Computed values

At the r2SCAN+U level, Li2V3O7 (space group C2/m) shows a maximum magnetic moment on an individual atom of 0.83 Bohr magnetons, a saturation magnetization of 0.00 T and a FM stabilisation energy against the most favourable competing order of -33 meV per magnetic atom. According to r²SCAN, TiVZnGa (space group F-43m) has a maximum magnetic moment on an individual atom of 1.96 Bohr magnetons, a saturation magnetization of 0.39 T, a magnitude of the spin polarization at the Fermi level of 62 % and a FM stabilisation energy against the most favourable competing order of 117 meV per magnetic atom. At the r²SCAN level, cubic MnO (space group Pa3̄, cubic) shows a maximum magnetic moment on an individual atom of 3.80 Bohr magnetons, a saturation magnetization of 0.00 T and a FM stabilisation energy against the most favourable competing order of -312 meV per magnetic atom. Experimentally, MnO (rock-salt, Fm-3m) has an ordered moment of 4.7 μB (for Mn). At the r2SCAN+U level, Mn2TiTcO6 (space group P-1) shows a maximum magnetic moment on an individual atom of 4.12 Bohr magnetons, a saturation magnetization of 0.00 T and a FM stabilisation energy against the most favourable competing order of -154 meV per magnetic atom. According to r²SCAN, orthorhombic Li₂FeCl₄ (space group Imma, orthorhombic) has a maximum magnetic moment on an individual atom of 3.53 Bohr magnetons, a saturation magnetization of 0.00 T and a FM stabilisation energy against the most favourable competing order of -2 meV per magnetic atom. At the r²SCAN level, Sr3Co2O5I2 (space group C2/m) shows a maximum magnetic moment on an individual atom of 2.64 Bohr magnetons, a saturation magnetization of 0.00 T and a FM stabilisation energy against the most favourable competing order of -122 meV per magnetic atom. According to r²SCAN, tetragonal GdYSc₄Al₄ (space group P4̄2₁m, tetragonal) has a maximum magnetic moment on an individual atom of 7.61 Bohr magnetons, a saturation magnetization of 0.00 T, a magnitude of the spin polarization at the Fermi level of 0.0 % and a FM stabilisation energy against the most favourable competing order of -92 meV per magnetic atom. At the r2SCAN+U level, tetragonal TlCoO₂ (space group I4̄2d, tetragonal) shows a maximum magnetic moment on an individual atom of 2.73 Bohr magnetons, a saturation magnetization of 0.00 T and a FM stabilisation energy against the most favourable competing order of -285 meV per magnetic atom.